Computed values

| Formula | System | Method | Remark | Result |
|---|---|---|---|---|
| an extra Ru atom in amorphous Al3O3N | charge +4, Fermi level at mid-gap, mean over cells' lowest sites | DD-PBE0 on r2SCAN geometries | not checked against measurements; a learned potential made the glass | solution energy referenced to the isolated Ru atom 0.27 eV |
| dissociative ionization of gaseous MnI<sub>2</sub> into MnI + I⁺ + 2 e⁻ by electron impact | - | CCSD(T)//ωB97X-D3(BJ) | not checked against measurements; includes a large, rough spin-orbit shift | E<sub>th</sub> (thermochemical, 0 K) 13.45 eV |
| the gas-phase reaction Ni(CO)3(NCMe) → Ni(CO)3 + MeCN | NCMe: acetonitrile | a collision-limit estimate on PBE0-D3(BJ) | not checked against measurements | common logarithm of an upper bound on the high-pressure-limit rate constant in s⁻¹ at 200 °C 10.8; common logarithm of an upper bound on the high-pressure-limit rate constant in s⁻¹ at 300 °C 11.9; common logarithm of an upper bound on the high-pressure-limit rate constant in s⁻¹ at 400 °C 12.7 |
| amorphous SiO<sub>2</sub> film surface with an areal OH density of 4.1/nm² | reaction O-[C3H9Si]* + HfCp(OMe)3 → O-Hf(C5H5)(OMe)2* + [C3H9Si]OMe (HfCp(OMe)3 = (cyclopentadienyl)trimethoxohafnium) at a full inhibitor layer of (dimethylamino)trimethylsilane (bound by SiMe3(NMe2) + H* → SiC3H9* + C2H7N; 2.8 per nm²), less one molecule per cell,, 1.45 nm² supercell | rev-vdW-DF2//r2SCAN+rVV10 | not checked against measurements; one patch of a glass that a learned potential made; the slab has a lower form | ΔE, separated reactants → adsorbed products 0.23 eV |
| amorphous 3:1:2 indium-gallium-zinc oxide | O atom (bonded to 2 In and 2 Zn at 1.90 to 2.18 Å), undefected host, quenched structure no. 6 | r2SCAN | such values missed their lab check; a learned potential made the glass; the sign means little, as η is near 1 | C_Q (e²qQ/h) of ¹⁷O -2.27 MHz; electric-field-gradient (EFG) asymmetry η 0.95 |
| the gas-phase dissociative ionization e⁻ + Ta(NEt)H3 → Ta(NEt)H2 + H⁺ + 2 e⁻ | - | ωB97M-V//ωB97X-D3(BJ) | not checked against measurements | E<sub>th</sub> (thermochemical, 0 K) 16.87 eV |
| amorphous Al2O3 with 7.2 OH per nm² | surface Al atom (bonded to 5 O, and to O of the adsorbate; 1.9 Å below the adsorbate-free surface's top heavy atom) beside intact adsorbed HCOOH, coverage 0.90 per nm² | r2SCAN ΔSCF on r2SCAN+rVV10 geometries | one small patch, and a learned potential made the glass; the surface is metastable, as it has a lower form; its calibration, in a metal, may not carry over; at best metastable, as a reacted form is lower | BE(Al 2p3/2) relative to E<sub>vac</sub> of the surface prior to adsorption (single-line experimental calibration) 80.11 eV |
| bare amorphous InGaZnO4 | C atom (in C6H18N3Ti; bonded to 3 H and N; one of 6 alike) of reacted Ti(NMe2)4 (split into C6H18N3Ti (on O and Zn) and C2H6N (on Ga)), coverage 0.86 per nm² | HSE06 ΔSCF on r2SCAN+rVV10 geometries | its lab check passed, but had no case like this; one small patch, and a learned potential made the glass; other products may be lower | BE(C 1s) relative to E<sub>vac</sub> of the surface prior to adsorption (single-line experimental calibration) 291.92 eV |